First-principles data

LDA gives a neutral In interstitial in RbHg2InTe4 (space group I222) (32-atom cell, from the pure elements) (remark: doubtful: it includes the strain energy of another functional's geometry) a defect formation enthalpy ΔH_f of 0.30 eV. r2SCAN+D3(BJ)-ATM predicts that Al_Mg (site 2 of 2) in Zn3Mg5O8 (space group I4/mmm) (1-in-10 replacement) (remark: doubtful) has a total magnetic moment per cell of 0.194 Bohr magnetons and a largest local magnetic moment (spin contribution) of 0.034 Bohr magnetons. HSE gives Zn3Cd4MgS8 (space group Pm) a calculated maximum gap around the Fermi energy of 2.498 eV and a calculated energy of the lowest unoccupied state relative to the highest occupied state of 2.498 eV. HSE06+D3 predicts that a sheet of Hf4SnSe9Te (space group Cm) (2 layers) has a mean distance to the closest neighbouring atom of 2.667 angstrom, a thickness between the outermost atoms of 9.979 angstrom and an average interlayer distance d of 6.478 angstrom. rMS-RPBEl predicts that the (100) surface plane of Al3Ni3Co (space group Imm2) (6.6 Å thick film) (remark: doubtful) has an average DOS within approximately ±0.2 eV of the Fermi level of 0.722 states/eV per atom. GGA-PBEsol predicts that the (101) surface plane of Ga4Mn2Sc (space group I4/mmm) (7.9 Å thick film) has a specific surface energy of 1.48 J/m². PET-OMAD-S (machine-learned potential) gives In substituting for Mg in MgTi3C (space group Pm-3m) (1 in 8) an energy of substitution of -1.25 eV. r²SCAN gives a neutral H interstitial in KMnSbCl6 (space group P312) (27-atom cell, from the pure elements) a defect formation enthalpy ΔH_f of 1.57 eV.